First-principles data

We ran HSE06 hybrid DFT on rhombohedral MgGa2HfO6 (R3) and found that its cell parameter a is 5.135 Å, its c lattice constant is 13.78 Å, its crystal density is 6.939 g/cm³ and its avg. NN distance r_NN is 1.948 Å.
We ran r2SCAN meta-GGA on rhombohedral Ba2Mg3Ga (R-3m) and found that its E_form is -0.17 eV per atom.
When TaRuFeZn (Imm2) is calculated with HSE06 hybrid DFT (remark: doubtful: it relaxed to a cell whose proportions differ from the given one's by over 8%), the average volume per atom is 14.3 Å³ per atom.
We ran r2SCAN meta-GGA on orthorhombic CsBrF2 (Pnnm) (+1.5% biaxial strain in (010), no Poisson relaxation) and found that its minimum optical phonon frequency ω_min at the Γ point (imaginary modes negative) is 25.93 cm⁻¹, its direction-averaged optical dielectric constant is 2.232 and its orientationally averaged refractive index in the long-wavelength limit is 1.494.
When rhombohedral Al2AsSb (R3m) (uniaxially strained by +0.5% along [11-20]) is calculated with PET-MAD-S 1.6 (machine-learned potential), the E_strained − E_unstrained is 0.175 meV/atom and the uniaxial tensile stress (negative in compression) is 0.425 GPa.
We ran r²SCAN+D3(BJ)-ATM on CaZn3SeTe3 (R3m) (+1.6% biaxial strain in the (0001) plane) and found that its calculated E_gap is 1.74 eV.
When orthorhombic BaCaSe6 (Amm2) is calculated with r2SCAN meta-GGA, the E_form is -1.04 eV per atom.
When tetragonal Al5P2AsN2 (I-4m2) (pressurized to 3 GPa) is calculated with DFT-LDA (remark: without LO-TO splitting), the highest Γ-point phonon frequency is 642 cm⁻¹.
We ran r²SCAN+SOC on Nb2Ta (C2/m) (+1.5% uniaxial strain along [100]) and found that its DOS within ~0.2 eV of E_F is 1.394 states/eV per atom, its average Fermi velocity is 4.642 10⁵ m/s, its E_strained − E_unstrained is 1.793 meV/atom and its uniaxial tensile stress (negative in compression) is 1.928 GPa.
When In2Ga2AsSb3 (Pmm2) (-1% biaxial strain in the (100) plane) is calculated with r2SCAN meta-GGA (remark: without LO-TO splitting), the highest Γ-point phonon frequency is 226 cm⁻¹.
We ran r²SCANh on monoclinic BaSiS3 (C2/m) and found that its calculated minimum vertical band gap is 4.150 eV.
When Nb4AlSiN2 (P-6m2) is calculated with r²SCAN+rVV10 (remark: doubtful: it includes the strain energy of another functional's geometry), the E_form is -0.84 eV per atom.
We ran r²SCAN50 on Mg4ZnO5 (R-3m) and found that its calculated E_gap is 8.92 eV.
We ran r2SCAN meta-GGA on rhombohedral AgCu5 (R32) (at the lattice parameters of RhCu5) and found that its avg. NN distance r_NN is 2.530 Å and its mean bond length between the Ag site and its 12 nearest neighbours is 2.573 Å.
We ran DFT (PBEsol) on rhombohedral Ca2BiSbO6 (R-3) and found that its direction-averaged optical dielectric constant is 4.993, its orientationally averaged refractive index in the long-wavelength limit is 2.234 and its double refraction (n_e − n_o) is -0.117.
We ran DFT (PBEsol) on monoclinic Rb2YScSe4 (P2/m) (uniaxially strained by +1.2% along [001]) and found that its static relative permittivity is 14.5.
We ran DFT-LDA on orthorhombic TaPt2 (Immm) and found that its DOS within ~0.2 eV of E_F is 0.497 states/eV per atom and its average Fermi velocity is 6.375 10⁵ m/s.
When cubic Ba3AsBr3 (Pm-3m) (at the lattice parameters of Sr3AsBr3) is calculated with DD-r²SCANH, the calculated E_gap is 1.60 eV.
When LaPt5Al2 (I4/mmm) is calculated with r2SCAN meta-GGA, the bulk modulus is 166 GPa.
When monoclinic Mg2SnGeN4 (Pc) is calculated with r2SCAN meta-GGA (remark: doubtful: two programs disagree under PBEsol), the E_form is -0.61 eV per atom.
We ran DFT (PBEsol) on Hf4SiC2S (P-6m2) and found that its bulk modulus is 179 GPa.
When cubic Mn2FeZn (F-43m) is calculated with DFT (PBEsol) (remark: doubtful), the stiffness matrix element C44 is 123.6 GPa, the largest local spin magnetic moment μ_spin is 2.511 μ_B and the Poisson's ratio (Voigt–Reuss–Hill average) is 0.338.
We ran DFT (PBEsol) on HfSeH2 (R3m) and found that its bulk modulus is 117 GPa.
When orthorhombic TiZn5 (Cmmm) is calculated with PET-MAD-S 1.6 (machine-learned potential), the bulk modulus is 90 GPa.
When monoclinic Si4GeSn3 (Cm) is calculated with SevenNet-l3i5 (machine-learned potential), the minimum optical phonon frequency ω_min at the Γ point (imaginary modes negative) is 73.01 cm⁻¹.
We ran PET-OMat-S (machine-learned potential) on CoCuGa2 (I-4m2) and found that its minimum optical phonon frequency ω_min at the Γ point (imaginary modes negative) is 108.3 cm⁻¹.
When monoclinic InGa2Te2Se (Cm) (+1.5% isotropic strain within the (001) plane) is calculated with r²SCAN+D3(BJ), the cell parameter a is 17.69 Å, the b-axis length is 4.131 Å, the c lattice constant is 10.90 Å, the crystal density is 5.202 g/cm³, the avg. NN distance r_NN is 2.569 Å and the minimum distance from Se to its nearest neighbors is 2.461 Å.
When hexagonal manganese germanium nitride (MnGeN2) (P63/mmc) (at the lattice parameters of CoGeN2) is calculated with DFT-LDA, the net spin moment is 0.50 μ_B/atom.
When trigonal KAgTiF6 (P312) is calculated with r2SCAN meta-GGA, the E_form is -3.04 eV per atom.
We ran DFT (PBEsol) on tetragonal PbGeTe4 (I422) (+1% biaxial strain in (001), no Poisson relaxation) (remark: without LO-TO splitting) and found that its highest Γ-point phonon frequency is 162 cm⁻¹.
When tetragonal Ba2InO3Br (P4/nmm) is calculated with r2SCAN meta-GGA (remark: without LO-TO splitting), the highest Γ-point phonon frequency is 577 cm⁻¹.
When orthorhombic InAlAsSb (Pmm2) (-3.6% isotropic strain within the (100) plane) is calculated with r2SCAN meta-GGA, the longest As bond length in the first coordination shell is 2.609 Å and the lattice strain perpendicular to the (100) planes is 2.647 %.